Simulation summary

| formula | case | theory | largest Cl–La–N bond angle [°] |
|---|---|---|---|
| gaseous LaCl3(NMe3)⁻ | doublet, anion of: trichloro(trimethylamine)lanthanum | ωB97X-D3(BJ) | 170 |